Formula; Space group; Functional; Result
GePb2C3; C2/m; DFT-PBEsol; "density 8.517 g/cm³; mean distance to the nearest neighbour 1.889 Å; lattice constant a 17.98 Å; lattice constant b 2.771 Å; lattice constant c 8.187 Å; β of the conventional cell 90.63 °"
CdMg4S5; R3m; DFT-PBEsol; "density 2.671 g/cm³; mean distance to the nearest neighbour 2.453 Å; lattice constant a 4.029 Å; lattice constant c 49.07 Å; mean distance from the Mg site to its 4 nearest neighbours 2.452 Å"